DFT results

1. PtMo12Ge3 (space group Pmmm, #47): DFT-r2SCAN mean Bader basin volume (Mo) 14.8 Å³, mean Bader basin volume (Pt) 18.7 Å³, mean Bader basin volume (Ge) 15.4 Å³
2. C30H15IN9 (space group P1, #1): r2SCAN+rVV10 mean Bader basin volume (C) 10.0 Å³, mean Bader basin volume (H) 6.2 Å³, mean Bader basin volume (N) 21.6 Å³, mean Bader basin volume (I) 45.0 Å³
3. SnInSrH (space group P3m1, #156): r2SCAN+rVV10 mean Bader basin volume (Sr) 21.0 Å³, mean Bader basin volume (In) 26.6 Å³, mean Bader basin volume (Sn) 39.1 Å³, mean Bader basin volume (H) 10.5 Å³
4. Ga3ZnY2 (space group Fmmm, #69): DFT-r2SCAN mean Bader basin volume (Y) 16.5 Å³, mean Bader basin volume (Zn) 19.8 Å³, mean Bader basin volume (Ga) 22.8 Å³
5. Ga2Mg6Sr (space group P4/mmm, #123): DFT-r2SCAN mean Bader basin volume (Sr) 20.9 Å³, mean Bader basin volume (Mg) 17.6 Å³, mean Bader basin volume (Ga) 42.3 Å³
6. K3PoF (space group Pm-3m): r2SCAN+rVV10 mean Bader basin volume (K) 21.6 Å³, mean Bader basin volume (Po) 65.2 Å³, mean Bader basin volume (F) 17.2 Å³
7. BaAsN (space group P-6m2, #187): r2SCAN+rVV10 mean Bader basin volume (Ba) 28.0 Å³, mean Bader basin volume (As) 37.2 Å³, mean Bader basin volume (N) 12.8 Å³
8. NbRhAs2 (space group Pnma): DFT-r2SCAN mean Bader basin volume (Nb) 13.7 Å³, mean Bader basin volume (Rh) 16.1 Å³, mean Bader basin volume (As) 17.7 Å³
9. GaFe7 (space group I4/mmm, #139): DFT-r2SCAN mean Bader basin volume (Fe) 11.7 Å³, mean Bader basin volume (Ga) 13.0 Å³
10. C16H8Cl2CuN2O4 (space group P21): r2SCAN+rVV10 mean Bader basin volume (N) 12.1 Å³, mean Bader basin volume (H) 5.9 Å³, mean Bader basin volume (Cu) 11.0 Å³, mean Bader basin volume (C) 9.1 Å³, mean Bader basin volume (O) 15.9 Å³, mean Bader basin volume (Cl) 29.8 Å³
11. Bi2Au5Sb2 (space group C2/m, #12): r2SCAN+rVV10 mean Bader basin volume (Au) 23.7 Å³, mean Bader basin volume (Bi) 26.2 Å³, mean Bader basin volume (Sb) 23.9 Å³
12. InCoHf2 (space group C2/m, #12): DFT-r2SCAN mean Bader basin volume (Hf) 16.5 Å³, mean Bader basin volume (Co) 17.6 Å³, mean Bader basin volume (In) 26.5 Å³
13. VW2Si6 (space group C222): DFT-r2SCAN mean Bader basin volume (V) 9.6 Å³, mean Bader basin volume (W) 15.1 Å³, mean Bader basin volume (Si) 13.0 Å³
14. AgTeSe2 (space group I4mm, #107): DFT-r2SCAN mean Bader basin volume (Ag) 20.3 Å³, mean Bader basin volume (Te) 26.2 Å³, mean Bader basin volume (Se) 25.3 Å³
15. RuMg2H6 (space group Fm-3m, #225): DFT-r2SCAN mean Bader basin volume (Mg) 5.6 Å³, mean Bader basin volume (Ru) 18.2 Å³, mean Bader basin volume (H) 7.1 Å³
16. C3H12Ag2Br2N6S3 (space group P2/c, #13): r2SCAN+rVV10 mean Bader basin volume (Ag) 20.7 Å³, mean Bader basin volume (C) 6.6 Å³, mean Bader basin volume (N) 15.7 Å³, mean Bader basin volume (H) 3.2 Å³, mean Bader basin volume (S) 25.6 Å³, mean Bader basin volume (Br) 38.6 Å³